Simulation summary

r2SCAN+rVV10 predicts that the reaction O-H* + GaI3 → O-GaI2* + HI (first ligand exchange) on (010)-oriented β-Ga₂O₃ with a hydroxylated surface, 5.8 terminal and 5.8 bridge-bonded OH per nm² (surface supercell of 1.37 nm²) has a TS distance between the H and I atoms that become bonded of 1.74 angstrom, a TS distance between the Ga and O atoms that become bonded of 2.06 angstrom, a TS bond length of the O–H bond that is cleaved of 1.68 angstrom, a TS bond length of the Ga–I bond that is cleaved of 3.15 angstrom and a lower bound on the TS imaginary frequency of 176 cm-1.